Simulation summary

| crystal | symmetry | case | functional | remark | result | observed |
|---|---|---|---|---|---|---|
| In2AlPSb2 | P3m1 | - | PBE+D4 | - | mean atomic volume 29.9 Å^3/atom | - |
| β-Si3N4 | P63/m | biaxially strained by +0.75% in the (11-20) plane | SCAN | - | electron band mass 0.49 mₑ | Si3N4 (amorphous): electron mass = 0.5 m_e (film, approximate value) |
| Sn2SeS | - | free-standing 2D crystal | rev-vdW-DF2 | doubtful: it includes the strain energy of another functional's geometry | formation energy per atom -0.38 eV per atom | - |
| cubic Ba2BiTaO6 | Fm-3m | +1% biaxial strain in the (110) plane, other dimensions held | GGA-PBEsol | - | nearest-neighbor distance averaged over all atoms 2.237 angstrom; shortest center-to-vertex distance in the Bi coordination polyhedron 2.323 angstrom; distance from Bi to its farthest first-shell neighbor 2.338 angstrom | - |